Simulation summary

Within r2SCAN meta-GGA, a Zn atom (bonded to 4 O; 2.94 Å from the defect) at interstitial H (charge -1; as a hydroxyl; nearest metals Ga at 2.4 Å, Zn at 2.5 Å, Zn at 2.9 Å, Zn at 2.9 Å and Ga at 3.1 Å) in a-InGaZnO₄ (cooling rate 3 K/ps) (remark: not checked against measurements; a learned potential made the glass; metals trap two of the electrons, and in HSE06 such forms are almost never as stable as charge +1; without the cell's charged background, about 0.2 eV higher per unit of positive charge; with the core hole its sign may differ) is found to have a Zn 1s XPS binding energy shift (initial-state approximation) referenced to the mean of all Zn sites in the defect-free film of 0.21 eV and a Zn 1s binding energy shift without final-state effects, relative to the same atom in the absence of the defect of -0.07 eV.